Simulation summary

Crystal & Space group & System & Functional & Remark & Result \\
\hline
gas-phase ion-pair formation e⁻ + EtCpH → C6H7⁺ (SMILES [CH2]C1=CC=CC1) + CH3⁻ + e⁻ & - & parent molecule: 1-ethylcyclopentadiene & B2GP-PLYP-D3(BJ)//ωB97X-D3(BJ) & not checked against measurements & thermochemical threshold energy at 0 K 9.75 eV \\
the second intermediate in the aqueous cleavage of the Si-Si bond of SiH(OH)-SiH2 in the ring SiH(OH)(SiH2)4 (a cluster model of amorphous silicon) by HF & - & 3 further explicit waters, etchant at 1 mol/L, associative path; at this point: with the bond broken and a new group on the center & ωB97M-V/SMD//B3LYP-D4 & - & intrinsic atomic orbital charge on the central Si 1.26 e; intrinsic atomic orbital charge on the leaving Si -0.30 e; Si-F Wiberg bond order (new bond) 0.58 \\
S at the Σ3 (111)[1$\bar{1}$0] symmetric tilt grain boundary of bcc Mo & - & one solute atom per 0.69 nm² & DFT-r2SCAN & this method missed its lab check & segregation energy from a substitutional site in bulk Mo (negative if bound) (most stable site) -2.29 eV \\
Ru thermal ALD on Ru(10$\bar{1}$1) with Ru(TMM)(CO)$_{3}$ as the precursor and N$_{2}$H$_{4}$ as the co-reactant & - & doses: 10 Pa for 2 s then 100 Pa for 10 s, with 5 s purges, tmm: trimethylenemethane & a mean-field microkinetic model on RPBE//rev-vdW-DF2 (worse than guessing on published processes) & this model missed its lab check; the model has no sink for the precursor's carbon, so any that stays limits growth & lowest temperature of the ALD window (scanned from 50 to 400 °C) 325 °C \\
wurtzite AlN doped with 41.7% In on the cation sites & - & stress-free, one quasi-random Al28In20N48 cell, uniform polarization reversal through the layered hexagonal structure & DFT-PBEsol & not checked against measurements & switching barrier 321.3 meV per formula unit; energy of the reversed state relative to the start, with the dopants left in place -1.2 meV per formula unit; spontaneous polarization (half the charge switched along c) 123.3 μC/cm² \\
a-InGaZnO (In:Ga:Zn = 3:1:2) & - & Zn atom (bonded to 5 O; 3.56 Å from the defect) at an O vacancy holding one H (charge +1; as H on metal; the missing O was bonded to 3 In; nearest metals In at 2.0 Å, In at 2.0 Å, In at 2.2 Å, Ga at 3.5 Å and Zn at 3.7 Å) & DFT-r2SCAN & not checked against measurements; a learned potential made the glass; without the cell's charged background, about 0.2 eV higher per unit of positive charge; with the core hole its sign may differ & initial-state Zn 1s binding-energy shift (relative to its element's mean in the defect-free film) -0.36 eV; initial-state Zn 1s binding-energy shift (relative to the same atom without the defect) 0.07 eV \\
splitting of chemisorbed SiFI$_{2}$ into adsorbed SiFI and an iodine adatom on Si-terminated CoSi$_{2}$(111) & - & - & harmonic transition-state theory on optB88-vdW//rev-vdW-DF2 & the same calculation in rev-vdW-DF2 missed its lab check on barriers & log10 of the forward rate constant in s⁻¹ (200 °C) 11.7; log10 of the forward rate constant in s⁻¹ (300 °C) 11.8; log10 of the forward rate constant in s⁻¹ (400 °C) 11.9; log10 of the backward rate constant in s⁻¹ (300 °C, per site at unit coverages) 9.1 \\
one In atom on free-standing monolayer 1H-MoS2 with two neighbouring S vacancies in the upper face & - & - & RPBE on r²SCAN+rVV10 geometries & the same calculation in r2SCAN+rVV10 missed its lab check & binding energy (at its deepest site, against the free atom, positive if bound) 1.84 eV; energy relative to the free atom (at the transition state for passing through) 3.40 eV; energy relative to an adatom on the pristine sheet (at its deepest site) -1.16 eV; energy relative to an adatom on the pristine sheet (at the transition state for passing through) 4.07 eV \\
gas-phase reaction ZnBr2 → ZnBr + Br & - & - & a collision-limit estimate on ωB97M(2)//PBE0-D3(BJ) & not checked against measurements & log10 of an upper bound on the high-pressure rate constant in s⁻¹ (200 °C) -24.6; log10 of an upper bound on the high-pressure rate constant in s⁻¹ (300 °C) -17.3; log10 of an upper bound on the high-pressure rate constant in s⁻¹ (400 °C) -12.2 \\
P-doped 2H-WS$_{2}$ (P63/mmc, 6.25% of S sites substituted, 2.3×10²¹ cm⁻³) & - & bulk layered crystal, periodic array of neutral dopants, at the undoped r2SCAN+rVV10 lattice, no spin-orbit coupling & LAK on r²SCAN+rVV10 geometries & not checked against measurements & shift on doping of the lowest level into which the valence band edge splits -0.874 eV; spectral weight of the lowest level into which the valence band edge splits 11 %; shift on doping of the second-lowest level into which the valence band edge splits 0.289 eV; spectral weight of the second-lowest level into which the valence band edge splits 88 % \\
W$_{2}$OsB$_{2}$ (tungsten osmium boride) & Pnnm, #58 & r2SCAN structure, axes c < a < b & LAK & - & mean Fermi velocity 3.94 ×10⁵ m/s \\
gas-phase reaction W((CH3)3CN)2(N(CH3)2)2 → W((CH3)3CN)(N(CH3)2)2 + (CH3)3CN & - & - & optB88-vdW//PBE0-D3(BJ) & not checked against measurements; a species has a lower, rearranged form & reaction enthalpy at 298 K 524.0 kJ/mol \\